DFT results

When Sn2GeS2Se4 (P3m1) is calculated with PET-OMAD-S+D3(BJ) (machine-learned potential) (remark: doubtful: it relaxed to a cell whose proportions differ from the given one's by over 8%), the G_VRH is 21.39 GPa, the Young's modulus (Voigt–Reuss–Hill average) is 55.66 GPa, the C11 is 114.4 GPa, the C12 is 42.36 GPa, the C13 is 32.16 GPa and the C33 is 41.02 GPa.
When KBa2BiO5 (#71) is calculated with DFT (PBEsol), the G_VRH is 25.82 GPa, the Young's modulus (Voigt–Reuss–Hill average) is 69.51 GPa, the Voigt-Reuss-Hill Poisson ratio ν_VRH is 0.346, the v_L (polycrystal) is 4.278 km/s and the transverse wave speed c_T in a polycrystalline solid is 2.075 km/s.
When Cu2ScAlS4 (#121) is calculated with PET-OMat-S (machine-learned potential), the G_VRH is 21.57 GPa, the Young's modulus (Voigt–Reuss–Hill average) is 59.16 GPa, the C11 is 100.1 GPa, the C12 is 76.98 GPa, the C13 is 63.35 GPa and the C33 is 87.28 GPa.
When Zn2AlGa3O8 (#166) is calculated with MACE-MPA-0 (machine-learned potential), the G_VRH is 77.03 GPa, the Young's modulus (Voigt–Reuss–Hill average) is 200.7 GPa, the maximum zone-centre vibrational frequency of the computational cell is 661.7 cm-1, the enthalpy of mixing ΔH_mix from the Fd-3m end members ZnGa2O4 and ZnAl2O4 is 7.085 meV/atom, the Voigt-Reuss-Hill Poisson ratio ν_VRH is 0.303 and the v_L (polycrystal) is 6.999 km/s.
When CsNaPH (#156) is calculated with DFT (PBEsol), the G_VRH is 9.68 GPa, the Young's modulus (Voigt–Reuss–Hill average) is 24.29 GPa, the C11 is 37.73 GPa, the C12 is 15.19 GPa and the C13 is 8.16 GPa.
When Rb2AsF5 (#107) is calculated with PET-MAD-S 1.6 (machine-learned potential), the G_VRH is 10.29 GPa, the Young's modulus (Voigt–Reuss–Hill average) is 26.52 GPa, the C11 is 34.62 GPa, the C12 is 14.25 GPa, the C13 is 13.94 GPa and the C33 is 34.76 GPa.
When TaIrTiAl (#216) is calculated with HISS (remark: not the ground state), the G_VRH is 124.1 GPa, the Young's modulus (Voigt–Reuss–Hill average) is 312.1 GPa, the C11 is 350.3 GPa, the C12 is 146.9 GPa, the C44 is 141.7 GPa and the maximum site-projected spin moment is 1.888 Bohr magnetons.
When HfSnTe4 (#12) is calculated with rVV10, the G_VRH is 12.49 GPa, the Young's modulus (Voigt–Reuss–Hill average) is 33.19 GPa and the Voigt-Reuss-Hill Poisson ratio ν_VRH is 0.328.
We ran PET-MAD-S 1.6 (machine-learned potential) on HfVCN (Pmn21) and found that its G_VRH is 106.9 GPa, its Young's modulus (Voigt–Reuss–Hill average) is 279.2 GPa, its Voigt-Reuss-Hill Poisson ratio ν_VRH is 0.306, its v_L (polycrystal) is 6.281 km/s, its transverse wave speed c_T in a polycrystalline solid is 3.321 km/s and its θ_D from the mean sound velocity is 497.9 K.
When K2LaTlI6 (#146) is calculated with PET-OMAD-S (machine-learned potential), the G_VRH is 2.77 GPa, the Young's modulus (Voigt–Reuss–Hill average) is 7.70 GPa, the C11 is 16.98 GPa, the C12 is 11.19 GPa, the C13 is 9.93 GPa and the C33 is 11.74 GPa.
We ran DFT (PBEsol) on HfTeH2 (#160) and found that its G_VRH is 66.79 GPa, its Young's modulus (Voigt–Reuss–Hill average) is 164.0 GPa, its C11 is 216.9 GPa, its C12 is 52.18 GPa and its C13 is 35.59 GPa.
When SrNiAu2 (R3m) is calculated with PET-OMat-S (machine-learned potential), the G_VRH is 20.29 GPa, the Young's modulus (Voigt–Reuss–Hill average) is 54.35 GPa, the C11 is 108.2 GPa, the C12 is 52.58 GPa, the C13 is 34.60 GPa and the C33 is 68.73 GPa.